## antiperovskite manganese copper nitride
DFT-r2SCAN results
stabilisation energy of non-collinear magnetic order with respect to the lowest-energy collinear order: 44.8 meV per magnetic atom
noncollinear stabilization energy with the crystal structure held fixed: 43.1 meV per magnetic atom
noncoplanar energy gain ΔE vs. the lowest collinear or coplanar spin arrangement: 13.5 meV per magnetic atom
energy gain of the lowest magnetic state found (collinear or noncollinear) over the trial's own order: 44.8 meV per magnetic atom
relative spin angle θ for the closest neighbors that are not collinear: 85 degrees
net magnetic moment per magnetic atom with unconstrained spin directions: 2.10 μB